Computed values

With harmonic transition-state theory on optB88-vdW//rev-vdW-DF2, we obtain for the reaction Al(Me-amd)* → Al* + Me-amd* on Al-terminated NiAl(100) (Me-amd: N,N'-dimethylacetamidinate) (remark: the same calculation in rev-vdW-DF2 missed its lab check on barriers) a log10 of the forward rate coefficient in s⁻¹ at 200 °C of 6.8, a log10 of the forward rate coefficient in s⁻¹ at 300 °C of 8.0, a log10 of the forward rate coefficient in s⁻¹ at 400 °C of 8.8 and a log₁₀(k_−1/s⁻¹), reverse step, per site with θ = 1 for each reacting adsorbate, T = 300 °C of 3.5.
Calculations on a loss peak (mostly the Si-H stretch of SiH bonded to three Si) in the infrared difference spectrum (after less before, reacting groups only, field normal to the surface, 20 cm-1 line width) of the step SiHCl3(g) → SiHCl2* + Cl* (at two bonded surface atoms (bare Ge and bare Ge)) on otherwise H-terminated Si(110) (cell area 1.3 nm²) with r²SCAN+rVV10 (remark: the product may have lower forms) yield a harm. freq. of 2155 cm-1.
With r²SCAN on r²SCAN+rVV10 geometries, we obtain for the reaction Si-O + NH3 → Si-NH2 + H-O of one molecule with one Si-O bond in amorphous Zn2SiO4 network (at one typical 1.64 Å bond of the attacked SiO4 unit, leaving O shared by 1 Si and 2 Zn, its other bonds at 121° and 125° to this one) (remark: barely checked against measurements; a learned potential made the glass; other bonds change too; probably about 0.2 eV too low, to judge by coupled cluster on molecules; the search is unsure in glasses with a metal; the highest of 2 saddles; a higher saddle may lie on the way) an energy of the transition state with respect to the separated reactants (free molecule and glass) of 2.48 eV.
With r²SCAN on PBEsol geometries, we obtain for Mg randomly substituted for Ir in Ir (space group Fm-3m) (c = 2.9/100 per lattice site) an approx. Ir share of PDOS(EF) of 100 % and an approx. Mg share of PDOS(EF) of 0.0 %.
Calculations on the band of the Si-O stretch of O bonded to Ga and Si (mixed with the scissor of SiH2 bonded to two O; one mode per cell) at the reacting site after the step O-SiH3* + H2O → O-SiH2(OH)* + H2 (earlier: SiH3(NiPr2) binds at O-H and loses NiPr2 as HNiPr2) on a-InGaZnO4 (6.9 OH/nm²) (cell area 1.2 nm²) with rev-vdW-DF2 (remark: one small patch, and a learned potential made the glass; the product may have lower forms) yield a mean length of the bonds involved in the stretch of 1.637 Å.
Calculations on Sc on Hf's site next to interstitial H in monoclinic HfO2 (space group P21/c) (in its lowest form at each charge) with DD-r²SCAN (remark: not checked against measurements) yield a ΔV_rel (q = +1, EF = EV) of 0.5 Å³ and a relaxation volume of the defect with charge +1, electron chemical potential at the CBM of 1.7 Å³.
With PW6B95-D3(BJ)//ωB97X-D3(BJ), we obtain for the product-side complex in the gas-phase protolytic ligand exchange NiCl2 + HBr → NiBrCl + HCl (triplet state) (remark: not checked against measurements) a H(298 K) − ΣH(free reactants, 298 K) of -47.1 kJ mol⁻¹.
Calculations on an O atom (bonded to N of the surface) of reacted O3 (split into H2NO (with NH2 from the slab, with no bond to the surface) and O2 (on Si)) on α-cristobalite SiO2(101) surface with 4.9 NH2 groups per nm² (0.61 nm⁻² coverage) with r²SCAN+rVV10 (remark: one of several forms of this termination; the surface is metastable, as it has a lower form; other products may be lower) yield an oxygen–nitrogen bond distance to the surface of 1.28 Å and a height above the topmost non-hydrogen atom of the adsorbate-free surface of 1.3 Å.
With PBEsol ΔSCF on r²SCAN+rVV10 geometries, we obtain for a surface O atom (bonded to H and Zr, and to Mg of the adsorbate; 0.5 Å above the adsorbate-free surface's top heavy atom) beside intact adsorbed MgCp2 on hydroxylated monoclinic ZrO2(-111) surface (4.5 bridging OH/nm²) (0.75 nm⁻² coverage) (remark: its lab check passed, but had no case like this; partly dissociated, with a bond stretched by over 18%; a bond of the surface opens) an O 1s core-level binding energy (CLBE, from the surface's pre-adsorption vacuum level, aligned to one measured peak) of 536.13 eV and an O 1s binding energy shift relative to the substrate peak of 1.30 eV.
With r²SCAN with semicore states, we obtain for an O atom (bonded to 3 In and 1 Ga at 2.02 to 2.58 Å) in amorphous In-Ga-Zn oxide (In:Ga:Zn = 3:1:1) (defect-free, quenched sample 8) (remark: such values missed their lab check; a learned potential made the glass) a ¹⁷O C_Q of 4.02 MHz.
Calculations on the reaction Si-Si + HBr → Si-Br + H-Si of one molecule with one Si-Si bond in hydrogenated amorphous silicon carbide (SiC:H) with 42% H (modelled as Si40C44H60) (at one 2.31 Å bond picked as typical, with the attacked Si bonded to 1 H, 2 C and 1 Si, and the leaving Si to 2 C and 2 Si at angles of 103°, 113° and 114° to the bond, in the product) with r²SCAN+rVV10 (remark: the glass is a bond-switching model) yield a partial charge of the attacked silicon from Bader analysis of 2.72 e, a Bader charge of the leaving silicon of 2.24 e, a net atomic charge of the molecule's Br from Bader analysis of -0.69 e and a Bader charge of the transferred hydrogen of -0.68 e.
Calculations on N at a vacancy trap on the C sublattice of Mo2C (space group Pbcn) (nitrogen with 6 Mo in its first coordination shell) with r²SCAN yield a smallest ħω of the three localized N modes in a rigid host lattice of 58 meV, a N vibrational energy ħω (middle of three modes, frozen host lattice) of 66 meV and a highest of the three localised-mode energies of nitrogen (frozen host) of 66 meV.